Relaxed structures from a DFT study of Zn on Ga's site next to interstitial Li in GaAs (F-43m)

They can include metastable forms and reference structures, such as a clean host or a free molecule. Learned potentials proposed many of the starting structures, and made any amorphous part.

A periodic cell (As128Ga127LiZn), relaxed in HSE06:
257
Lattice="-11.3671 11.3671 11.3671 11.3671 -11.3671 11.3671 11.3671 11.3671 -11.3671" pbc="T T T"
As 9.945 12.786 -9.947
Ga 11.366 8.528 -8.53
As 7.106 7.102 -7.104
As 12.789 7.11 -7.112
As 9.946 9.946 -7.106
As 7.104 12.786 -7.105
Ga 8.523 8.527 -5.686
Ga 5.686 11.365 -5.681
Ga 8.524 14.207 -5.686
As 4.263 7.102 -4.261
As 9.951 7.107 -4.267
As 7.107 9.946 -4.26
As 4.262 12.786 -4.263
As 7.103 15.626 -4.264
Ga 8.497 5.706 -2.87
Ga 5.682 2.835 -2.835
Ga 2.84 5.682 -2.842
Ga 14.216 5.687 -2.85
Ga 5.681 8.527 -2.844
Ga 11.366 8.531 -2.843
Ga 8.525 11.369 -2.841
Ga 5.681 14.207 -2.843
Ga 2.842 17.049 -2.84
As 1.421 1.419 -1.42
As 18.473 1.419 -1.421
As 4.259 4.261 -1.421
As 9.928 4.267 -1.439
As 15.652 4.28 -1.432
As 1.42 7.104 -1.421
As 7.099 7.107 -1.415
As 12.795 7.11 -1.428
As 4.261 9.946 -1.421
As 9.947 9.949 -1.42
As 1.42 12.786 -1.422
As 7.104 12.789 -1.421
As 4.259 15.625 -1.421
As 1.421 18.471 -1.42
Ga 0 0 0
Ga 5.683 -0.003 0.002
Ga 2.84 2.84 0.001
Ga 8.476 2.832 0.035
Li 11.367 2.763 0
Ga 14.258 2.832 -0.035
Ga 0 5.683 0
Ga 5.667 5.69 0.001
Ga 11.367 5.718 0
Ga 2.836 8.528 -0.001
Ga 8.524 8.531 -0.001
Ga 0 11.367 0
Ga 5.683 11.368 -0.002
Ga 2.84 14.206 -0.001
Ga 5.681 17.046 -0.003
Ga 0 17.05 0
As 1.421 -1.42 1.419
As 12.787 -1.421 1.42
As 4.261 1.419 1.421
As 15.628 1.41 1.426
As 1.42 4.262 1.421
As 7.081 4.281 1.431
As 12.806 4.268 1.439
As -1.421 7.104 1.421
As 4.255 7.11 1.423
As 9.939 7.11 1.428
As 1.419 9.947 1.422
As 7.102 9.947 1.421
As -1.421 12.786 1.421
As 4.263 12.788 1.42
As 1.421 15.629 1.42
As -1.421 18.471 1.42
As 9.914 1.397 1.452
Ga 2.841 0 2.843
Ga 14.201 -0.035 2.834
Ga 19.89 -0.002 2.84
Ga -0.001 2.839 2.84
Ga 5.672 2.841 2.848
Ga 17.052 2.835 2.835
Ga -2.841 5.682 2.842
Ga 2.838 5.684 2.843
Ga 8.517 5.687 2.849
Ga -0.001 8.525 2.843
Ga 5.68 8.527 2.842
Ga 11.367 8.531 2.843
Ga -2.841 11.365 2.844
Ga 2.843 11.367 2.841
Ga 8.528 11.368 2.838
Ga 0.001 14.207 2.84
Ga 5.688 14.21 2.837
Ga -2.842 17.049 2.84
Ga 2.843 17.051 2.838
Ga 8.495 -0.02 2.872
Ga 11.331 2.832 2.891
Ga 14.237 5.706 2.87
As 12.788 -4.272 4.27
As 4.264 -1.421 4.261
As 9.955 -1.43 4.259
As 15.637 -1.422 4.27
As 1.42 1.421 4.263
As 7.091 1.424 4.275
As 12.793 1.41 4.261
As -1.421 4.258 4.26
As 4.257 4.264 4.267
As 9.935 4.28 4.285
As 15.633 4.252 4.267
As 1.419 7.103 4.264
As 7.099 7.109 4.267
As 12.782 7.107 4.267
As -1.422 9.944 4.264
As 4.261 9.946 4.264
As 9.945 9.947 4.264
As -4.263 12.786 4.263
As 1.421 12.787 4.261
As 7.109 12.789 4.257
As -1.421 15.628 4.26
As 4.267 15.631 4.257
Ga 2.842 -2.84 5.68
Ga 8.529 -2.842 5.681
Ga 14.21 -2.846 5.681
Ga -0.002 0.001 5.683
Ga 5.675 -0.001 5.692
Ga 11.364 -0.003 5.683
Ga 2.836 2.843 5.688
Ga 8.518 2.841 5.694
Ga 14.202 2.835 5.685
Ga -5.682 5.683 5.685
Ga -0.003 5.679 5.681
Ga 5.679 5.685 5.688
Ga 11.366 5.69 5.699
Ga -2.844 8.522 5.686
Ga 2.838 8.525 5.686
Ga 8.524 8.527 5.687
Ga 0.002 11.364 5.684
Ga 5.692 11.366 5.675
Ga -2.836 14.202 5.682
Ga 2.848 14.208 5.673
Ga 0.001 17.057 5.667
As 12.788 -7.109 7.107
As 4.267 -4.258 7.1
As 9.948 -4.264 7.103
As 1.421 -1.42 7.103
As 7.106 -1.421 7.103
As 12.788 -1.424 7.103
As -1.421 1.422 7.104
As 4.257 1.422 7.109
As 9.946 1.419 7.106
As 1.419 4.265 7.107
As 7.099 4.264 7.11
As 12.788 4.261 7.107
As -1.422 7.096 7.097
As 4.259 7.105 7.107
As 9.944 7.11 7.112
As 15.628 7.102 7.104
As -4.271 9.945 7.096
As 1.411 9.937 7.108
As 7.103 9.946 7.106
As -7.105 12.786 7.104
As -1.426 12.777 7.105
As 4.275 12.791 7.091
As -4.267 15.619 7.1
As 1.431 15.648 7.082
Ga 11.368 -8.528 8.527
Ga 8.529 -5.683 8.524
Ga 5.686 -2.84 8.524
Ga 11.367 -2.843 8.524
Ga 2.838 0.001 8.529
Ga 8.524 0 8.526
Ga 14.207 -0.002 8.523
Ga -0.003 2.845 8.526
Ga 5.679 2.843 8.53
Ga 11.365 2.84 8.527
Ga -2.844 5.683 8.523
Ga 2.834 5.689 8.532
Ga 8.523 5.684 8.529
Ga -5.682 8.522 8.524
Ga -0.029 8.526 8.536
Ga 5.68 8.525 8.529
Ga 11.367 8.528 8.53
Ga -2.835 11.332 8.533
Ga 2.872 11.347 8.495
Ga -8.524 11.365 8.527
Ga 8.526 11.367 8.524
Ga 0.035 14.199 8.476
Ga 5.694 14.208 8.519
As 9.947 -7.105 9.946
As 7.112 -4.257 9.944
As 4.264 -1.42 9.946
As 9.948 -1.42 9.945
As 1.419 1.423 9.947
As 7.104 1.421 9.947
As -1.421 4.265 9.946
As 4.26 4.265 9.948
As 9.945 4.262 9.947
As -4.27 7.096 9.945
As 1.418 7.113 9.948
As 7.103 7.103 9.948
As -7.103 9.944 9.946
As -1.421 9.945 9.946
As 9.945 9.947 9.948
As -4.262 12.777 9.941
As 1.452 12.764 9.914
As 4.259 9.937 9.955
Ga -2.831 8.526 11.338
Ga 8.527 -8.527 11.365
Ga 5.699 -5.677 11.366
Ga 2.842 -2.836 11.368
Ga 8.53 -2.839 11.368
Ga 0 0.004 11.367
Ga 5.684 0.001 11.369
Ga -2.841 2.845 11.365
Ga 2.84 2.845 11.369
Ga 8.526 2.839 11.368
Ga 0 5.691 11.367
Ga 5.685 5.679 11.37
Ga -8.524 8.525 11.367
Ga 2.83 8.526 11.396
Ga 8.523 8.525 11.367
Zn -0.001 11.325 11.367
Ga 5.683 11.364 11.364
As 7.107 -7.106 12.788
As 4.267 -4.26 12.782
As 1.42 -1.419 12.787
As 7.105 -1.421 12.788
As -1.42 1.423 12.787
As 4.262 1.422 12.788
As -4.261 4.265 12.786
As 1.42 4.265 12.788
As 7.107 4.258 12.788
As -7.104 7.103 12.786
As -1.419 7.113 12.786
As 4.269 7.096 12.788
As -4.26 9.937 12.779
As 7.103 9.944 12.788
Ga 5.686 -2.84 14.211
Ga 2.841 0.002 14.208
Ga 0.002 2.845 14.208
Ga 5.685 2.84 14.21
Ga -2.835 5.689 14.202
Ga 2.844 5.683 14.211
Ga -5.681 8.525 14.205
Ga 0.029 8.526 14.197
Ga 5.681 8.522 14.21
As 7.103 -4.265 15.628
As 4.259 -1.421 15.626
As 1.421 1.422 15.63
As -1.42 4.265 15.627
As 4.263 4.259 15.63
As -4.26 7.105 15.626
Ga 5.68 -0.003 17.048
Ga -2.837 2.843 17.046
Ga -5.679 5.685 17.046
Ga 5.681 5.683 17.049
Ga 2.844 -2.84 17.053
Ga 0.001 0.001 17.051
Ga 2.842 2.84 17.052
Ga 0.003 5.679 17.053
As 1.42 -1.421 18.472
As -1.421 1.421 18.471
As -4.257 4.264 18.467

A periodic cell (As128Ga127LiZn), relaxed in DD-r2SCAN (8.6% exact exchange):
257
Lattice="-11.3151 11.3151 11.3151 11.3151 -11.3151 11.3151 11.3151 11.3151 -11.3151" pbc="T T T"
As 9.899 12.727 -9.901
Ga 11.313 8.489 -8.491
As 7.072 7.07 -7.071
As 12.73 7.077 -7.079
As 9.9 9.901 -7.072
As 7.071 12.727 -7.071
Ga 8.483 8.488 -5.66
Ga 5.659 11.312 -5.655
Ga 8.484 14.142 -5.659
As 4.242 7.069 -4.241
As 9.905 7.074 -4.247
As 7.074 9.901 -4.24
As 4.242 12.727 -4.243
As 7.07 15.554 -4.243
Ga 8.457 5.68 -2.856
Ga 5.655 2.822 -2.822
Ga 14.15 5.661 -2.836
Ga 5.654 8.488 -2.831
Ga 11.313 8.492 -2.83
Ga 8.485 11.317 -2.828
Ga 5.655 14.142 -2.829
Ga 2.828 16.971 -2.827
As 1.414 1.412 -1.413
As 18.387 1.413 -1.414
As 4.239 4.241 -1.414
As 9.88 4.249 -1.433
As 15.579 4.26 -1.424
As 1.412 7.071 -1.414
As 7.066 7.074 -1.409
As 12.736 7.078 -1.421
As 4.241 9.901 -1.414
As 9.9 9.903 -1.413
As 1.413 12.727 -1.414
As 7.071 12.73 -1.414
As 4.239 15.554 -1.414
As 1.413 18.386 -1.413
Ga -0.001 0 0.001
Ga 5.657 -0.003 0.003
Ga 2.826 2.827 0.002
Ga 8.436 2.817 0.035
Li 11.314 2.754 0.001
Ga 14.192 2.817 -0.034
Ga -0.001 5.657 0.001
Ga 5.641 5.663 0.001
Ga 11.314 5.693 0
Ga 2.823 8.489 0
Ga 8.484 8.492 0
Ga -0.001 11.315 0
Ga 5.656 11.316 -0.001
Ga 2.826 14.141 -0.001
Ga -0.001 16.972 0
Ga 5.654 16.968 -0.003
As 1.414 -1.413 1.413
As 12.725 -1.413 1.412
As 18.385 -1.417 1.415
As 4.241 1.413 1.415
As 9.869 1.386 1.445
As 15.557 1.403 1.42
As 1.412 4.242 1.415
As 12.748 4.249 1.434
As 7.049 4.26 1.425
As -1.415 7.071 1.415
As 4.235 7.077 1.417
As 9.892 7.078 1.422
As 1.411 9.902 1.416
As 7.069 9.902 1.415
As -1.415 12.727 1.415
As 4.242 12.729 1.414
As 1.413 15.557 1.414
As -1.416 18.386 1.414
Ga 16.969 -2.833 2.831
Ga 2.827 -0.001 2.83
Ga 14.134 -0.034 2.821
Ga 19.798 -0.002 2.828
Ga -0.002 2.826 2.828
Ga 5.646 2.828 2.836
Ga 16.973 2.822 2.823
Ga -2.828 5.656 2.83
Ga 2.824 5.658 2.831
Ga 8.477 5.661 2.837
Ga -0.002 8.485 2.831
Ga 5.653 8.488 2.83
Ga 11.315 8.492 2.831
Ga -2.828 11.313 2.831
Ga 2.829 11.315 2.828
Ga 8.489 11.316 2.826
Ga 0 14.142 2.828
Ga 5.661 14.145 2.824
Ga 2.829 16.973 2.826
Ga 8.455 -0.021 2.859
Ga 11.279 2.817 2.878
Ga 14.171 5.68 2.858
As 12.729 -4.251 4.25
As 7.074 -4.243 4.241
As 4.243 -1.415 4.242
As 9.908 -1.424 4.24
As 1.413 1.414 4.244
As 12.733 1.403 4.243
As -1.415 4.239 4.241
As 4.236 4.245 4.248
As 15.561 4.233 4.248
As 1.411 7.071 4.245
As 7.066 7.076 4.248
As 12.723 7.074 4.248
As -1.416 9.898 4.245
As 4.24 9.9 4.245
As 9.899 9.902 4.245
As -4.244 12.727 4.244
As 1.413 12.728 4.242
As 7.076 12.73 4.238
As -1.416 15.556 4.241
As 4.247 15.56 4.238
As 15.564 -1.415 4.251
As 7.058 1.417 4.256
As 9.889 4.26 4.265
Ga 5.665 11.314 5.65
Ga 2.834 14.143 5.647
Ga 0 16.978 5.643
Ga 11.317 -5.662 5.66
Ga 2.828 -2.827 5.655
Ga 8.489 -2.829 5.655
Ga 14.144 -2.833 5.656
Ga -0.003 0.001 5.657
Ga 5.648 -0.001 5.666
Ga 11.311 -0.004 5.658
Ga 2.823 2.829 5.663
Ga 8.479 2.828 5.668
Ga 14.137 2.822 5.66
Ga -5.657 5.657 5.66
Ga -0.004 5.653 5.656
Ga 5.652 5.658 5.662
Ga 11.313 5.663 5.673
Ga -2.831 8.482 5.661
Ga 2.824 8.486 5.661
Ga 8.484 8.488 5.661
Ga 0.001 11.312 5.658
Ga -2.824 14.137 5.656
As 12.728 -7.076 7.075
As 4.246 -4.239 7.068
As 9.901 -4.244 7.071
As 1.414 -1.413 7.071
As 7.072 -1.415 7.071
As 12.729 -1.417 7.071
As -1.416 1.415 7.073
As 4.237 1.415 7.078
As 9.899 1.413 7.074
As 1.412 4.245 7.075
As 7.066 4.245 7.078
As 12.728 4.241 7.075
As -1.416 7.064 7.066
As 4.239 7.072 7.075
As 9.898 7.077 7.08
As 15.556 7.07 7.072
As -4.252 9.9 7.065
As 1.405 9.891 7.075
As 7.07 9.9 7.074
As -7.073 12.727 7.073
As -1.421 12.718 7.073
As 4.255 12.732 7.06
As -4.249 15.548 7.068
As 1.424 15.575 7.05
Ga 0.034 14.132 8.438
Ga 11.315 -8.489 8.488
Ga 8.489 -5.657 8.485
Ga 14.141 -5.659 8.487
Ga 5.659 -2.827 8.486
Ga 11.314 -2.83 8.485
Ga 2.824 0.001 8.49
Ga 8.484 -0.001 8.488
Ga 14.141 -0.002 8.485
Ga -0.003 2.832 8.488
Ga 5.652 2.829 8.492
Ga 11.312 2.827 8.488
Ga -2.832 5.657 8.485
Ga 2.82 5.663 8.494
Ga 8.484 5.658 8.49
Ga -5.656 8.483 8.486
Ga -0.03 8.488 8.499
Ga 5.654 8.486 8.49
Ga 11.314 8.489 8.492
Ga -8.486 11.313 8.488
Ga -2.821 11.281 8.495
Ga 2.857 11.294 8.457
Ga 8.486 11.315 8.486
Ga 5.667 14.143 8.48
As 9.9 -7.073 9.901
As 7.078 -4.238 9.899
As 4.244 -1.413 9.901
As 9.901 -1.414 9.9
As 1.412 1.416 9.902
As 7.07 1.414 9.902
As -1.415 4.246 9.901
As 4.239 4.245 9.903
As 9.899 4.242 9.902
As -4.251 7.064 9.901
As 1.411 7.08 9.903
As 7.07 7.071 9.903
As -7.072 9.898 9.901
As -1.413 9.902 9.904
As 4.239 9.891 9.91
As 9.899 9.902 9.903
As -4.244 12.718 9.896
As 1.443 12.701 9.871
Ga 8.487 -8.488 11.314
Ga 5.672 -5.652 11.315
Ga 2.829 -2.823 11.316
Ga 8.49 -2.826 11.316
Ga -0.001 0.004 11.316
Ga 5.657 0.001 11.317
Ga -2.829 2.832 11.313
Ga 2.826 2.832 11.318
Ga 8.487 2.826 11.317
Ga -0.001 5.665 11.316
Ga 5.658 5.653 11.318
Ga -8.486 8.485 11.315
Ga -2.818 8.488 11.287
Ga 2.816 8.488 11.344
Ga 8.484 8.485 11.316
Zn -0.001 11.274 11.315
Ga 5.656 11.312 11.313
As 7.073 -7.074 12.73
As 4.247 -4.241 12.725
As 1.412 -1.412 12.729
As 7.072 -1.414 12.73
As -1.414 1.416 12.729
As 4.242 1.415 12.73
As -4.242 4.245 12.728
As 1.413 4.246 12.73
As 7.073 4.239 12.73
As -7.072 7.071 12.728
As -1.413 7.08 12.728
As 4.248 7.064 12.73
As -4.241 9.891 12.721
Ga 5.659 -2.827 14.147
Ga 2.827 0.002 14.144
Ga 0.001 2.832 14.143
Ga 5.658 2.827 14.145
Ga -2.823 5.663 14.137
Ga 2.83 5.657 14.146
Ga 8.485 5.656 14.143
Ga -5.656 8.486 14.141
Ga 0.027 8.488 14.132
As 7.07 -4.246 15.557
As 4.239 -1.414 15.556
As 1.413 1.415 15.559
As -1.414 4.245 15.556
As 4.243 4.239 15.559
Ga 2.83 -2.827 16.976
Ga 0 0.001 16.974
Ga 5.654 -0.003 16.971
Ga -2.825 2.829 16.969
Ga 2.828 2.827 16.975
Ga -5.654 5.659 16.969
Ga 5.654 5.656 16.971
As 1.413 -1.414 18.389
As -1.415 1.414 18.387
As -4.239 4.245 18.383

A periodic cell (As128Ga127LiZn), relaxed in r2SCAN:
257
Lattice="-11.3357 11.3357 11.3357 11.3357 -11.3357 11.3357 11.3357 11.3357 -11.3357" pbc="T T T"
As 9.917 12.75 -9.919
Ga 11.334 8.504 -8.506
As 7.085 7.082 -7.084
As 12.753 7.09 -7.092
As 9.918 9.919 -7.085
As 7.083 12.75 -7.084
Ga 8.498 8.504 -5.67
Ga 5.669 11.333 -5.665
Ga 8.5 14.168 -5.669
As 9.923 7.087 -4.255
As 4.249 12.75 -4.251
As 7.083 15.583 -4.251
As 4.25 7.082 -4.249
As 7.086 9.919 -4.247
Ga 8.472 5.691 -2.862
Ga 5.665 2.827 -2.827
Ga 14.176 5.671 -2.841
Ga 5.664 8.503 -2.836
Ga 11.334 8.508 -2.835
Ga 8.501 11.338 -2.833
Ga 5.665 14.168 -2.834
Ga 2.833 17.002 -2.832
As 1.416 1.415 -1.416
As 18.421 1.415 -1.417
As 4.247 4.249 -1.416
As 9.898 4.257 -1.436
As 15.607 4.267 -1.427
As 1.415 7.084 -1.417
As 7.079 7.087 -1.411
As 12.759 7.09 -1.424
As 4.249 9.919 -1.416
As 9.918 9.921 -1.416
As 1.415 12.75 -1.417
As 7.084 12.753 -1.416
As 4.247 15.583 -1.416
As 1.416 18.42 -1.416
Ga -0.001 0 0.001
Ga 5.667 -0.003 0.003
Ga 2.831 2.832 0.002
Ga 8.452 2.822 0.036
Li 11.334 2.76 0.001
Ga 14.217 2.822 -0.035
Ga -0.001 5.667 0.001
Ga 5.651 5.673 0.001
Ga 11.335 5.703 0
Ga 2.828 8.504 0
Ga 8.499 8.508 0
Ga -0.001 11.335 0
Ga 5.666 11.337 -0.001
Ga 2.831 14.167 -0.001
Ga -0.001 17.003 0
Ga 5.665 17 -0.003
As 1.417 -1.416 1.416
As 12.746 -1.412 1.412
As 18.418 -1.42 1.418
As 4.248 1.415 1.418
As 9.889 1.385 1.446
As 15.585 1.405 1.423
As 1.415 4.25 1.418
As 7.062 4.267 1.428
As 12.771 4.257 1.437
As -1.417 7.084 1.418
As 4.242 7.09 1.419
As 9.91 7.091 1.425
As 1.414 9.92 1.418
As 7.082 9.92 1.418
As -1.418 12.75 1.418
As 4.25 12.752 1.417
As 1.416 15.585 1.416
As -1.418 18.42 1.417
Ga 17 -2.838 2.836
Ga 2.832 -0.001 2.836
Ga 14.159 -0.035 2.825
Ga 19.834 -0.002 2.833
Ga -0.002 2.831 2.833
Ga 5.656 2.833 2.841
Ga 17.004 2.827 2.828
Ga -2.834 5.666 2.835
Ga 2.829 5.668 2.836
Ga 8.493 5.671 2.842
Ga -0.002 8.501 2.836
Ga 5.663 8.504 2.835
Ga 11.335 8.508 2.836
Ga -2.833 11.334 2.836
Ga 2.834 11.335 2.833
Ga 8.504 11.337 2.831
Ga 0 14.168 2.833
Ga 5.671 14.17 2.829
Ga 2.834 17.004 2.831
Ga 8.47 -0.021 2.865
Ga 11.299 2.822 2.883
Ga 14.197 5.691 2.863
As 7.087 -4.251 4.248
As 4.251 -1.417 4.25
As 9.926 -1.426 4.248
As -1.418 4.247 4.249
As 7.089 12.753 4.246
As -1.418 15.585 4.249
As 4.255 15.588 4.246
As 12.752 -4.259 4.257
As 15.592 -1.418 4.258
As 1.415 1.417 4.252
As 7.071 1.42 4.264
As 12.757 1.405 4.251
As 15.59 4.24 4.256
As 4.244 4.252 4.256
As 9.907 4.267 4.273
As 1.414 7.083 4.252
As 7.079 7.089 4.256
As 12.746 7.087 4.256
As -1.419 9.916 4.253
As 4.248 9.918 4.253
As 9.917 9.92 4.253
As -4.252 12.75 4.252
As 1.416 12.751 4.25
Ga 11.338 -5.672 5.67
Ga 2.833 -2.832 5.665
Ga 8.504 -2.834 5.666
Ga 14.17 -2.838 5.666
Ga -0.003 0.001 5.668
Ga 5.658 -0.001 5.677
Ga 11.332 -0.003 5.668
Ga 2.828 2.835 5.673
Ga 8.494 2.833 5.679
Ga 14.162 2.827 5.67
Ga -5.667 5.667 5.67
Ga -0.004 5.664 5.667
Ga 5.662 5.669 5.673
Ga 11.334 5.673 5.683
Ga -2.836 8.498 5.671
Ga 2.829 8.501 5.671
Ga 8.5 8.504 5.671
Ga 0.001 11.332 5.669
Ga 5.675 11.335 5.66
Ga -2.829 14.163 5.667
Ga 2.839 14.169 5.658
Ga 0 17.009 5.653
As 12.751 -7.089 7.088
As 9.919 -4.252 7.084
As 4.254 -4.247 7.081
As 1.416 -1.416 7.084
As 7.085 -1.417 7.084
As 12.752 -1.42 7.084
As -1.418 1.418 7.085
As 4.244 1.418 7.091
As 9.917 1.415 7.087
As 12.751 4.249 7.088
As 1.414 4.253 7.088
As 7.079 4.252 7.091
As -1.418 7.077 7.08
As 4.247 7.085 7.088
As 9.916 7.09 7.093
As 15.584 7.083 7.085
As -4.259 9.918 7.078
As 1.407 9.909 7.088
As 7.082 9.918 7.087
As -1.423 12.741 7.086
As -7.086 12.75 7.086
As 4.263 12.755 7.072
As -4.257 15.576 7.081
As 1.426 15.603 7.064
Ga 11.336 -8.504 8.504
Ga 8.504 -5.668 8.501
Ga 14.167 -5.669 8.502
Ga 5.67 -2.832 8.502
Ga 11.335 -2.835 8.501
Ga 2.829 0.001 8.506
Ga 8.499 -0.001 8.503
Ga 14.167 -0.002 8.5
Ga -0.003 2.837 8.503
Ga 5.662 2.835 8.507
Ga 11.333 2.832 8.504
Ga -2.837 5.668 8.5
Ga 2.826 5.674 8.509
Ga 8.499 5.668 8.506
Ga -5.666 8.498 8.501
Ga -0.03 8.504 8.515
Ga 5.664 8.501 8.506
Ga 11.335 8.504 8.507
Ga -8.501 11.334 8.504
Ga -2.826 11.301 8.511
Ga 2.863 11.315 8.472
Ga 8.502 11.335 8.501
Ga 0.034 14.157 8.454
Ga 5.677 14.169 8.496
As 9.918 -7.086 9.919
As 7.091 -4.246 9.918
As 4.251 -1.416 9.919
As 9.919 -1.416 9.918
As 1.415 1.419 9.92
As 7.083 1.417 9.92
As 9.917 4.25 9.92
As -1.418 4.254 9.919
As 4.247 4.253 9.921
As -4.258 7.077 9.919
As 1.413 7.093 9.921
As 7.082 7.083 9.921
As -7.085 9.916 9.919
As -1.413 9.923 9.925
As 4.247 9.909 9.928
As 9.917 9.92 9.921
As -4.251 12.741 9.914
As 1.445 12.72 9.89
Ga 8.502 -8.503 11.335
Ga 5.682 -5.663 11.335
Ga 2.834 -2.828 11.337
Ga 8.505 -2.831 11.337
Ga -0.001 0.004 11.336
Ga 5.667 0.001 11.338
Ga -2.834 2.837 11.334
Ga 2.832 2.837 11.338
Ga 8.502 2.831 11.337
Ga -0.001 5.675 11.336
Ga 5.668 5.664 11.339
Ga -8.502 8.501 11.336
Ga -2.822 8.504 11.308
Ga 8.499 8.501 11.337
Zn -0.001 11.297 11.336
Ga 5.667 11.332 11.334
Ga 2.82 8.504 11.365
As 4.255 -4.248 12.748
As -4.249 9.909 12.744
As 7.086 -7.087 12.753
As 1.415 -1.415 12.752
As 7.085 -1.417 12.753
As -1.417 1.419 12.752
As 4.25 1.418 12.753
As 7.086 4.247 12.753
As -4.249 4.253 12.751
As 1.416 4.254 12.753
As -7.085 7.083 12.751
As -1.416 7.093 12.751
As 4.255 7.077 12.753
Ga 5.669 -2.832 14.172
Ga 2.832 0.002 14.17
Ga 0.001 2.837 14.169
Ga 5.668 2.832 14.171
Ga -2.828 5.674 14.163
Ga 2.835 5.668 14.172
Ga 8.5 5.666 14.169
Ga -5.667 8.501 14.167
Ga 0.028 8.504 14.157
As 7.083 -4.253 15.586
As 4.247 -1.417 15.584
As 1.416 1.418 15.587
As 4.25 4.247 15.588
As -1.417 4.253 15.584
Ga 2.835 -2.832 17.007
Ga 0 0.001 17.005
Ga 5.665 -0.003 17.002
Ga -2.83 2.835 16.999
Ga 2.834 2.832 17.006
Ga -5.665 5.669 17
Ga 5.665 5.667 17.002
As 1.416 -1.417 18.422
As -1.418 1.417 18.42
As -4.246 4.252 18.416
